Simulation summary

Formula & Symmetry & Case & Method & Remark & ΔE_f [eV] \\
\hline
ZrO2 & Pca21 & neutral V_O defect (3-fold site), 24-atom cell, O-rich & r2SCAN & doubtful: it includes the strain energy of another functional's geometry & 6.54 \\
CuBa2HgO4 & P4/mmm & neutral V_Ba defect, 32-atom cell, from the pure elements & MACE-MPA-0 (machine-learned potential) & - & 6.12 \\